crystal & space group & functional & result \\
\hline
AsS$_2$ & R$\bar{3}$m, #166 & r2SCAN+D3(BJ) & V/N 20 Å3/atom \\
BaRhSO$_6$ & P312, #149 & MACE-MPA-0 (machine-learned potential) & single-crystal elastic constant C44 30.84 GPa; ν (Hill average) 0.321; longitudinal wave speed c$_L$ in a polycrystal 5.729 km s⁻¹; transverse elastic wave velocity in the polycrystal 2.943 km s⁻¹; θ$_D$ from elastic constants 408.4 K \\